When Cu on Si's site in 3C-SiC [F-43m] (3C polytype, charge +1, spin 1, about C3v symmetry, nucleus: Cu with 4 C at 2.00 to 2.03 Å, part of the defect and with the most spin) is calculated with DFT-HSE06, the spin density integrated over the atom's Voronoi cell is 0.397 electrons, the s-projected spin magnetization within the atom's PAW sphere is -0.008 electrons, the Np↑ − Np↓ in the atom's PAW sphere is 0.073 electrons and the integrated d spin density inside the atomic PAW sphere is 0.250 electrons. We ran PBEsol on HSE06 geometries on the S–W complex (SO–WHf) in monoclinic hafnium dioxide (charge +1, spin 1/2, on the O site with 4 Hf at a mean 2.20 Å, about C1 symmetry, nucleus: Hf with 6 O at 2.00 to 2.36 Å and 1 S at 2.48 Å, 3.77 Å from the atom with the most spin) and found that its spin density integrated over the atom's Voronoi cell is 0.013 electrons.